Crystal & Space group & Theory & Result & measured \\
\hline
Ti2RuO6 & P21/c & r2SCAN+U & mass density 5.12 g/cm3; energy above the convex hull of competing phases 21 meV/atom & - \\
SiO₂ & R3̄ & derived from the RPA on the volume (on r2SCAN's orbitals) & ρ_RPA 1.89 g/cm3 & SiO2 (amorphous, fused quartz): density 2200 kg/m³ (298 K) \\
Cu₃Si₄O₁₀(OH)₂·H₂O & P1 & r2SCAN+U+rVV10 & cell volume per atom 9.9 A^3/atom & - \\
hexagonal NiSe & P63/mmc & r2SCAN+rVV10 & mass density 7.19 g/cm3; energy above the convex hull of competing phases -17 meV/atom; cohesive energy per atom 4.17 eV atom⁻¹ & density 7.2 g/cm³ (hexagonal, 298 K); NiSe (phase not stated): cohesive energy 728 kJ/mol (heats of formation) \\